Calculated properties

ligand substitution [Hf(OH)₂(H₂O)₆]²⁺ + H₂O₂ ⇄ [Hf(HO₂)(OH)(H₂O)₅]²⁺ + 2 H₂O in aqueous medium, ligand, in any protonation state: peroxide
functional: r²SCAN-D4/SMD//B3LYP-D4 with no outer waters
remark: not checked against measurements, and ωB97M-V/SMD's mean absolute error on binding constants is 8.1 log units
log10(K_eq) at T = 25 °C: 4.6